DFT results

crystal  space group  theory  result
Si3P4  I-42m, no. 121  the study of doping limits (r2SCAN, against HSE06's band edges)  E_F − E_V at the p-type doping limit 0.03 eV; E_C − E_F at the n-type doping limit -1.09 eV
Ta3Be2Si  Fd-3m, no. 227  r2SCAN meta-GGA  E_f -0.3 eV per atom